First-principles data

PBEsol gives Mo self-diffusion along the Σ3 (111)[1-10] symmetric tilt grain boundary in bcc Mo (remark: the same calculation in r2SCAN missed its lab check) a formation energy of a Mo vacancy, E_f^vac of 0.93 eV and a Mo self-interstitial formation energy of 1.07 eV.